DFT results

Crystal & System & Theory & Remark & F binding energy, interstitial reference 5.1 Å into the GaN (positive = bound), E$_{F}$ at the GaN midgap [eV] & F trapping energy relative to the F interstitial 5.1 Å into GaN (positive = bound), E$_{F}$ = E$_{C}$ of GaN [eV] \\
\hline
interfacial N dangling bond backed by three Ga, with F added, in Al$_{2}$O$_{3}$/GaN(0001) & in the GaN, 1.2 Å away from interface 2 with Al$_{2}$O$_{3}$, nitrogen face (000-1) & DFT-r2SCAN & one site in one model; the site was built around H, so may be tight; a lower structure may be missing; the passivant doesn't stay bonded at the defect; the defect moves or rebonds away from this site; its depth differs with its charge; not checked against measurements & 2.61 & 2.61 \\